Computed values

DFT (PBEsol) run on Ca4YScS6 in C2/m, on the lattice of Ca4YScSe6 (remark: without LO-TO splitting) finished: ω_max(Γ) = 245 cm-1
Stillinger-Weber (force field) run on Cd3HgZn3S7 in R3m (remark: without LO-TO splitting) finished: ω_max(Γ) = 448 cm-1